{"formula": "Sc3GeN2", "sg": "P63/mmc, hexagonal", "case": "under an applied pressure of 6 GPa", "xc": "MS0", "density of states within about 0.4 eV of the Fermi energy [states/eV per atom]": 0.188}
{"formula": "SiSn", "sg": "Pm-3m, cubic", "xc": "TASK", "density of states within about 0.2 eV of the Fermi energy [states/eV per atom]": 0.477, "mean magnitude of the group velocity on the Fermi surface [10⁵ m/s]": 15.14}